Simulation summary

| crystal | case | method | remark | G(product complex) − G(separated reactants) at 25 °C [kJ/mol] |
|---|---|---|---|---|
| rupture of the Si–N linkage upon HF$_{2}$⁻ attack on Si(NH$_{2}$)$_{2}$F–NHSiH$_{3}$ (a molecular model of silicon nitride) in aqueous media | plus 4 explicit H2O, etchant conc. 1 M, proceeding associatively | r2SCAN-D4/SMD//B3LYP-D4 | this method missed its lab check | -65.4 |